Simulation summary

Compound & Symmetry & System & Functional & Remark & Result \\
\hline
Pb3PdVO6 & R-3c & - & PBE+U & - & lattice parameter a 10.13 Å; unit cell dimension c 11.09 Å \\
NbW & Cmm2, #35 & - & PW91 & - & electronic DOS in a window of about ±0.2 eV centered on the Fermi energy 0.635 states/eV per atom \\
AsGaY$_{2}$N$_{4}$ & Pm, #6 & - & DFT-PBEsol & - & average distance from the Y site to its 4 nearest neighbors 2.260 Å \\
HfSSe & P3m1, #156 & -0.5% biaxial strain in the (0001) plane & MACE-MPA-0+D3(BJ) (machine-learned potential) & - & minimum optical phonon frequency ω$_{min}$ at the Γ point (imaginary modes negative) 128.9 1/cm \\
WMo3Te8 & Imm2 & -3.6% biaxial strain in the (001) plane & rev-vdW-DF2 & - & lattice parameter a 3.408 Å; cell length b 27.12 Å; unit cell dimension c 6.207 Å; calculated density 8.640 g cm⁻³; average nearest-neighbor distance 2.709 Å; shortest W–neighbor distance in the first coordination shell 2.714 Å \\
In$_{2}$GaAlO$_{6}$ & P$\bar{6}$m2, #187 & - & DFT-PBEsol & doubtful & orientationally averaged effective hole mass (harmonic average) 1.804 m0 \\
Sr$_{2}$ScTaO$_{6}$ & Amm2, #38 & - & MACE-MPA-0 (machine-learned potential) & without LO-TO splitting & highest-frequency Γ mode without LO–TO splitting 786 1/cm \\
Al$_{6}$P$_{5}$As & P$\bar{4}$m2, #115 & - & PBE0@PBE & - & calculated minimum direct band gap 2.843 eV \\
InPbSe & R-3m & on the lattice of InPbTe & DFT (LDA) & - & electronic DOS in a window of about ±0.2 eV centered on the Fermi energy 0.140 states/eV per atom \\
beta′-AgZn & - & - & MS2 & - & electronic DOS in a window of about ±0.2 eV centered on the Fermi energy 0.234 states/eV per atom; Fermi velocity averaged over the Fermi surface 15.14 10⁵ m/s \\
Ba2Hf7S16 & R-3 & - & SevenNet-l3i5+D3(BJ) (machine-learned potential) & - & incompressibility 80 GPa \\
CsPb$_{2}$Cl$_{5}$ & I4/mcm, #140 & - & PBEsol+D3 & doubtful & electron effective mass m* 0.56 m0 \\
CaMgB$_{8}$ & Pmn2$_{1}$, #31 & -0.5% biaxial strain in the (001) plane & DFT-PBE & - & strain energy E$_{s}$ 0.527 meV atom⁻¹; average in-plane stress (σ$_{xx}$ + σ$_{yy}$)/2 (tensile > 0) -1.677 GPa \\
Cu5CoSn2 & Pmm2 & at 2.5 GPa & DFT-r2SCAN & - & V/N 13 Å^3/atom \\
ZrTiCN & P4/mmm, #123 & - & DFT-r2SCAN & - & V/N 11 Å^3/atom \\
MnPtNi$_{6}$ & P4/mmm, #123 & - & WC & - & electronic DOS in a window of about ±0.2 eV centered on the Fermi energy 1.490 states/eV per atom; spin polarization near the Fermi level -36.40 %; maximum atom-resolved spin moment 3.197 μB \\
α-LiAlO$_{2}$ & - & -1.2% biaxial strain in the (0001) plane & DFT-r2SCAN & - & calculated minimum direct band gap 7.731 eV \\
InGa$_{2}$PAs$_{2}$ & Imm2, #44 & - & DFT-PBE & - & electron effective mass m* 0.04 m0 \\
Al$_{5}$As$_{4}$Sb & I$\bar{4}$m2, #119 & -1% biaxial strain in the (001) plane & HSEsol & - & calculated bandgap 1.7 eV \\
ZrSnS$_{4}$ & - & freestanding sheet, +1% biaxial strain in its plane & DFT (LDA) & - & calculated minimum direct band gap 0.749 eV \\
Mg$_{3}$ZnSi$_{4}$As$_{8}$ & P1, #1 & - & GLLB-SC & - & orientationally averaged effective hole mass (harmonic average) 0.306 m0 \\
HfSiC$_{2}$ & P6$_{3}$mc, #186 & - & DFT-PBEsol & - & orientationally averaged effective hole mass (harmonic average) 1.261 m0 \\
ReSSe & P6$_{3}$mc, #186 & - & optB88-vdW & - & incompressibility 41 GPa \\
Pb$_{2}$TiNbO$_{6}$ & P4/mmm, #123 & at 10 GPa & DFT-PBEsol & - & dilatation ΔV/V -4.633 % \\